Ba$_3$Ir$_4$Ga$_4$ (I-43m) was studied in r²SCAN, where its partial DOS of Ba 5d states at E$_F$ per eV and Ba atom equals 0.56, its partial DOS of Ir 5d states at E$_F$ per eV and Ir atom equals 0.93, its partial DOS of Ga 4s states at E$_F$ per eV and Ga atom equals 0.13 and its partial DOS of Ga 4p states at E$_F$ per eV and Ga atom equals 0.55.
OsBeSi (I4mm) was studied in r²SCAN, where its atomic volume equals 11.3 Å³/atom.
Within r²SCAN, YAgO (P4/nmm) is found to have a C$_{abs}$/V of a small sphere in water (400–700 nm) of 40 μm²/μm³ and a C$_{abs}$/V of a small sphere in water (700–1350 nm) of 3.1 μm²/μm³.
In experiments on MoO3 (Pnma), the optical gap is 3.05 eV (direct edge, optical spectra). monoclinic β-molybdenum trioxide was studied in r²SCAN, where its band gap E$_g$ neglecting spin-orbit coupling (r2SCAN) equals 2.15 eV.
Y$_5$RuPd$_2$ (Pbam) was studied in r²SCAN, where its real permittivity ε′ at 633 nm equals -0.52 and its dielectric loss factor ε″ at 633 nm wavelength equals 14.
La$_2$RhCu$_4$Ga$_3$ (P-4m2) was studied in r²SCAN, where its interband ε$_2$ at 3 eV equals 9.2 and its interband ε$_2$ at 5 eV equals 7.2.
Within r²SCAN+U, Sc2HfVO6 (R3) is found to have a net magnetic moment μ of 0.00 Bohr magnetons per atom.
TlCuI$_2$Br$_6$ (P-1) was studied in r²SCAN+rVV10, where its main component V$_{zz}$ of the EFG tensor at Tl equals 12.1 ×10²¹ V/m², its asymmetry parameter of the electric field gradient at Tl equals 0.88, its main component V$_{zz}$ of the EFG tensor at Cu equals -7.83 ×10²¹ V/m², its asymmetry parameter of the electric field gradient at Cu equals 0.06, its Cu quadrupolar coupling constant C$_Q$ (absolute value) equals 41.7 MHz and its highest nuclear quadrupole resonance frequency of copper equals 20.8 MHz.
Within r²SCAN, AcAlOsO$_6$ (P312) is found to have a magnitude of the Os spin magnetic moment with spin-orbit coupling of 0.82 μB.
Within r²SCAN, Sr$_2$AuAl$_6$Si$_4$ (R-3m) is found to have an average partial charge on strontium by Bader partitioning of 1.38 e, an average partial charge on gold by Bader partitioning of -3.77 e, an average partial charge on aluminum by Bader partitioning of 1.84 e and an average partial charge on silicon by Bader partitioning of -2.51 e.
Within r²SCAN, Hf$_3$RuPd$_2$ (P4/mmm) is found to have a net magnetic moment μ of 0.00 Bohr magnetons per atom.
Within r²SCAN+rVV10, Ni$_2$GaTe$_3$ (P-3m1) is found to have a Fermi-level density of states g(E$_F$) in the presence of SOC of 0.35 per eV per atom.
Ta$_2$Pt$_3$S$_8$ (Pbam) was studied in r²SCAN+SOC, where its spin-orbit-induced spin splitting in the valence band equals 0.00 meV, its α (VB spin splitting) equals 0.00 eV Å, its spin splitting of the conduction band equals 0.00 meV and its linear spin-splitting coefficient of the conduction band equals 0.00 eV Å.
NdNiAl$_4$ (Cmcm) was studied in r²SCAN, where its main component V$_{zz}$ of the EFG tensor at Ni equals 1.55 ×10²¹ V/m², its asymmetry parameter of the electric field gradient at Ni equals 0.94, its Ni quadrupolar coupling constant C$_Q$ (absolute value) equals 6.06 MHz and its highest nuclear quadrupole resonance frequency of nickel equals 3.44 MHz.
Within r²SCAN+U, Yb2CoFeO6 (C2/m) is found to have a mean Bader basin volume V$_{Bader}$ of Yb of 12.3 Å³, a mean Bader basin volume V$_{Bader}$ of Co of 7.0 Å³, a mean Bader basin volume V$_{Bader}$ of Fe of 7.1 Å³ and a mean Bader basin volume V$_{Bader}$ of O of 11.2 Å³.
ScTa$_2$Ru (Immm) was studied in r²SCAN, where its unscreened Drude plasma energy equals 4.78 eV, its lowest bare plasma energy over all polarisations equals 3.68 eV, its position of the lowest plasmon resonance equals 14.93 eV, its solar absorptance α$_s$ (opaque) equals 42 %, its T$_{vis}$ of a 10 nm film equals 14 % and its hyperbolic bandwidth equals 0.00 eV.
Within r²SCAN, Ag$_3$ReBr$_2$F$_6$ (C2/m) is found to have a magnitude of the Re spin magnetic moment with spin-orbit coupling of 0.90 μB.
Within r²SCAN+rVV10, Cs4PbSn3Cl12 (Im-3m) is found to have a shortest Sn–Cl bond length of 2.74 angstrom, a shortest Pb–Cl bond length of 2.81 angstrom and a shortest Cs–Cl bond length of 3.92 angstrom.
NiCu$_2$ (Cmcm) was studied in r²SCAN, where its average partial charge on nickel by Bader partitioning equals -0.05 e and its average partial charge on copper by Bader partitioning equals 0.03 e.
Within r²SCAN, the 119Sn Mössbauer spectrum of Y3Ir2PtIn2Sn (Amm2) is found to have a δ(Sn) relative to CaSnO$_3$ or SnO$_2$ of 1.66 mm/s, a ΔE$_Q$(Sn) of 0.66 mm/s, a main component V$_{zz}$ of the EFG tensor at Sn of -7.33 ×10²¹ V/m² and an asymmetry parameter of the electric field gradient at Sn of 0.72.
RhAl$_5$ (I4/mcm) was studied in r²SCAN, where its mean Bader basin volume V$_{Bader}$ of Rh equals 36.7 Å³ and its mean Bader basin volume V$_{Bader}$ of Al equals 12.4 Å³.
MnZn$_6$Ga (Amm2) was studied in r²SCAN, where its average partial charge on manganese by Bader partitioning equals 0.44 e, its average partial charge on zinc by Bader partitioning equals -0.04 e and its average partial charge on gallium by Bader partitioning equals -0.21 e.
Within HSE06, NaPuO(AsO$_4$) (C2/c) is found to have a theoretical band-gap energy of 2.84 eV.
Within r²SCAN, CoSn$_3$ (P2$_1$/m) is found to have a d(log moment)/d(log volume) of 3.25 and a B of 68.5 GPa.